Calculated properties

hydroxylated anatase TiO2(001), with 4.7 terminal OH per nm², surface Ti atom (bonded to 6 O; 1.5 Å below the adsorbate-free surface's top heavy atom) beside the adsorbed product of the step O-H* + MoO2Cl2 → O-MoO2Cl* + HCl, coverage 0.78 per nm²; r2SCAN+rVV10 (remark: the real surface's full reconstruction is left out; the product may have lower forms); shortest bond length Ti-O: 1.78 Å; longest bond length Ti-O: 2.26 Å